First-principles data

MACE-MPA-0 (machine-learned potential) predicts that rhombohedral Ni3Si4(10-11) surface [R-3m, rhombohedral] (9.3 Å thin film) has a surface energy γ of 1.33 J m⁻².
r²SCAN+SOC predicts that orthorhombic SrCuS2(0 0 1) surface [Cmcm, orthorhombic] (9.0 Å thin film) has a calculated min. direct gap of 0.942 eV.
r2SCAN meta-GGA gives tetragonal PuOBr(1 0 0) surface [P4/nmm, tetragonal] (6.1 Å thin film) a largest on-site spin moment of 5.005 Bohr magnetons.
SG4 predicts that orthorhombic Rb2CdO2(0 0 1) surface [Pbcn, orthorhombic] (12.6 Å thin film) (remark: doubtful: it includes the strain energy of another functional's geometry) has a surface energy γ of 0.33 J m⁻².
HSE06 hybrid DFT predicts that trigonal Rb2AgCoCl6(10-10) surface [P-3m1, trigonal] (5.9 Å thin film) has a calculated min. direct gap of 2.652 eV.
MACE-MPA-0 (machine-learned potential) predicts that orthorhombic InGa2Sb3 [Cmc21, orthorhombic] has a VRH shear modulus G of 23.74 GPa, a modulus of elasticity (Hill average) of 60.83 GPa, a ν_VRH of 0.281, a HV (empirical estimate) of 3.585 GPa, a polycrystalline longitudinal sound velocity of 3.797 km s⁻¹ and a transverse acoustic velocity vT in polycrystalline form of 2.095 km s⁻¹.
MS-PBEl gives a film, in (100) orientation, of Zr2AlSi2 (approximately 8 Å thick, indexed in the unit cell of the ordered structure) a work function Φ of 4.11 eV.
DFT-LDA predicts that a (001) film of ZrTaSi (about 7 Å thick (on the ordered crystal's own axes)) has a density of states within about 0.2 eV of the Fermi energy of 0.677 states/eV per atom.